{"formula": "Co₂HfGe", "sg": "Fm3̄m", "xc": "r²SCAN", "incompressibility [GPa]": 190}
{"formula": "PdVSe₄", "sg": "P3̄m1", "xc": "r²SCAN", "incompressibility [GPa]": 36}
{"formula": "indium trihydroxide", "sg": "R3̄", "xc": "r²SCAN+rVV10", "incompressibility [GPa]": 84, "observed": "In(OH)3 (Im-3): bulk modulus = 99 GPa"}
{"formula": "Fe₁₁O₁₆", "sg": "Cmc2₁", "xc": "r²SCAN+U", "incompressibility [GPa]": 176}
{"formula": "Nb₂OS₂", "sg": "I4/mmm", "xc": "r²SCAN+rVV10", "incompressibility [GPa]": 68}
{"formula": "Ga₇Te₁₀", "sg": "R32", "xc": "r²SCAN+rVV10", "incompressibility [GPa]": 25}
{"formula": "Nb₂V₄O₉", "sg": "P3̄c1", "xc": "r²SCAN", "incompressibility [GPa]": 185}
{"formula": "CoAlB₃O₇(OH)", "sg": "P4̄3m", "xc": "r²SCAN", "incompressibility [GPa]": 251}
{"formula": "NaMoAsS", "sg": "R3m", "xc": "r²SCAN+rVV10", "incompressibility [GPa]": 81}
{"formula": "LiInGeAs", "sg": "R3̄m", "xc": "r²SCAN+rVV10", "incompressibility [GPa]": 53}
{"formula": "Ni₁₆O₁₅(OH)₂", "sg": "P3̄m1", "xc": "r²SCAN+U+rVV10", "incompressibility [GPa]": 176}
{"formula": "RbFeMoO5", "sg": "P21", "xc": "r²SCAN", "incompressibility [GPa]": 14}
{"formula": "BeCN₂", "sg": "Cmc2₁", "xc": "r²SCAN", "incompressibility [GPa]": 201}
{"formula": "AgSbTe", "sg": "P-1", "xc": "r²SCAN+rVV10", "incompressibility [GPa]": 23}
{"formula": "NaGd4H3Br8", "sg": "Pm", "xc": "r²SCAN", "incompressibility [GPa]": 21}
{"formula": "Re₂Tc₅Os₂Ge", "sg": "Amm2", "xc": "r²SCAN", "incompressibility [GPa]": 331}